DFT results

According to PBEsol ΔSCF on r²SCAN+rVV10 geometries, a surface Pd atom (bonded to H and 9 Pd; level with the adsorbate-free surface's top heavy atom; one of 2 alike) beside reacted HCl (split into Cl (on Pd) and H (on Pd)) on pristine palladium (111) substrate (at a coverage of 0.95/nm²) (remark: other products may be lower) has a core-level Pd 3d5/2 binding energy (from the Fermi level, calibrated to one measured line) of 335.00 eV and a core-level Pd 3d5/2 binding-energy shift (relative to the substrate's own line) of -0.09 eV.